DFT results

We ran HSE06 on r2SCAN geometries on a Ga atom (bonded to 4 O at 1.80 to 1.90 Å) in amorphous InGaZnO4 (defect-free, quenched sample 8) (remark: such values missed their lab check; a learned potential made the glass) and found that its ⁷¹Ga quadrupolar coupling constant C_Q is 23.6 MHz.